Calculated properties

intermetallic RaHg5 in P6/mmm; DFT (r2SCAN); states at the Fermi level: 0.35 per eV per atom
Eu6RuO12 (europium ruthenium oxide) in R-3; DFT (r2SCAN); states at the Fermi level: 0.56 per eV per atom
intermetallic BaIr3Zn2 in P6/mmm; DFT (r2SCAN); states at the Fermi level: 0.88 per eV per atom
intermetallic Ni2Ru3Rh6 in P-1; DFT (r2SCAN); states at the Fermi level: 1.16 per eV per atom
intermetallic Ti5Rh6Au in Immm; DFT (r2SCAN); states at the Fermi level: 0.68 per eV per atom
La2Ge2Bi in Cmmm; r2SCAN+rVV10; states at the Fermi level: 0.38 per eV per atom
BaSr2SiO in P4/mmm; r2SCAN+rVV10; states at the Fermi level: 0.014 per eV per atom
FeCoRh6 in P4/mmm; DFT (r2SCAN); states at the Fermi level: 0.82 per eV per atom